DFT results

Ag2Cr3TaS8 (R-3m), neutral S vacancy (next to 1 Ag and 3 Cr), 28-atom cell
functional: PBEsol
density of states within about 0.4 eV of the Fermi level: 0.187 states/eV per atom
spin polarisation near the Fermi level: 29.01 %
net spin moment of the cell: 17.98 μB
largest spin moment on one atom: 2.736 μB

hP16-tungsten triboride, N at the B position, sublattice concentration 1/36
functional: HSE06
density of states within about 0.4 eV of the Fermi level: 0.131 states/eV per atom

TiW3N4 (Imm2, #44), neutral N vacancy (next to 2 Ti and 4 W), 32 atoms/cell
functional: PBEsol
density of states within about 0.4 eV of the Fermi level: 0.370 states/eV per atom

TaPt6Ga (P4/mmm, #123), neutral Pt vacancy (next to 4 Ga and 8 Pt), 32 atoms/cell
functional: r²SCAN
density of states within about 0.4 eV of the Fermi level: 0.303 states/eV per atom

CrTiWN3 (P3m1, #156)
functional: EV93
density of states within about 0.4 eV of the Fermi level: 0.534 states/eV per atom

VSnS2Se2 (Pm, #6)
functional: rVV10
density of states within about 0.4 eV of the Fermi level: 0.545 states/eV per atom
spin polarisation near the Fermi level: 41.53 %
largest spin moment on one atom: 0.846 μB

IrGa4Al (I4/mcm, #140)
functional: PBEsol
density of states within about 0.4 eV of the Fermi level: 0.372 states/eV per atom
shear modulus (Hill average): 33.38 GPa
Young's modulus (Hill average): 90.98 GPa
elastic constant C11: 163.1 GPa
elastic constant C12: 59.88 GPa
elastic constant C13: 84.43 GPa

NbWSe3Te (P3m1, #156), neutral Se vacancy (site 2 of 6), 48 atoms/cell
functional: rev-vdW-DF2
remark: doubtful: the cells may differ in a second way, such as a distortion that only some of them made, so their differences needn't come from the stated change
density of states within about 0.4 eV of the Fermi level: 0.541 states/eV per atom

Ca2RuSi2 (C2/m, #12)
functional: HSE06
density of states within about 0.4 eV of the Fermi level: 0.390 states/eV per atom

Mg3Y3CuZnGa (P3), neutral Ga-on-Y antisite, 27-atom cell
functional: r²SCAN
density of states within about 0.4 eV of the Fermi level: 0.627 states/eV per atom

Hf2Zr4CN5 (Pmmm), O substituting for N (site 1 of 3), 1 in 20
functional: BEEF-vdW
density of states within about 0.4 eV of the Fermi level: 0.321 states/eV per atom

Sc3PtAu2In3 (P31m, #157), Cd at the Au position, sublattice concentration 1/6
functional: r²SCAN
density of states within about 0.4 eV of the Fermi level: 0.417 states/eV per atom

MgCu6Al (P-6m2, #187), neutral C at an interstitial site, 24 atoms/cell
functional: WC
density of states within about 0.4 eV of the Fermi level: 0.278 states/eV per atom

TiNbAlC (P-3m1, #164), Hf at the Ti position, 25% Hf doping
functional: PBEsol
density of states within about 0.4 eV of the Fermi level: 0.346 states/eV per atom

Sc3HfCo4 (Pmmm, #47)
functional: r²SCAN
density of states within about 0.4 eV of the Fermi level: 0.392 states/eV per atom
spin polarisation near the Fermi level: 25.81 %
largest spin moment on one atom: 1.112 μB

MgZr2Mo (P4/mmm), neutral Mg vacancy, 32-atom cell
functional: r2SCAN+SOC
density of states within about 0.4 eV of the Fermi level: 0.887 states/eV per atom